DFT results

Pd<sub>2</sub>Al<sub>3</sub>Sn in Pn-3m by GGA-PBEsol (remark: doubtful) → PdAl<sub>2</sub>–PdSn<sub>2</sub> mixing energy (Fm-3m endmembers as reference) 14.57 meV/atom